formula  system  method  remark  EB(Hf 4f7/2) (adsorbate-free surface E_vac = 0, calibrated to one experimental line) [eV]
clean monoclinic HfO2(-111) surface  surface Hf atom (bonded to 6 O, and to I of the adsorbate; 1.4 Å below the adsorbate-free surface's top heavy atom; one of 4 alike) beside intact adsorbed HfI4, adsorbed at an areal density of 0.76/nm²  r2SCAN ΔSCF on r2SCAN+rVV10 geometries  its lab check passed, but had no case like this; its calibration, in a metal, may not carry over; less sure for a transition metal in a compound  21.41